Simulation summary

compound & space group & case & theory & remark & initial-state Al 2p core-level binding energy shift relative to the pristine crystal, averaged over 2 atoms at 2.2 Å from the defect center (lower value of 2 inequivalent site types at that distance) [eV] & average initial-state Al 2p core-level shift (CLS, binding-energy scale) from pristine bulk for 2 atoms in the shell 2.2 Å from the defect center, higher in value of the shell's 2 environments [eV] \\
\hline
alpha-Al₂O₃ & R3̄c, no. 167 & point defect Se_O, q = 0 & r2SCAN meta-GGA & such values missed their lab check, which had only other elements & -0.26 & -0.10 \\